RhAuF₄ (space group Cmmm, No. 65); HSE06+D3(BJ) (remark: without LO-TO splitting); highest Γ-point phonon frequency: 545 cm-1